Simulation summary

Task: estimate the r²SCAN result for tetragonal AgCuScY (space group P4mm, #99).
Answer: real part of the dielectric function at 633 nm -3.2 and ε″(633 nm) 8.7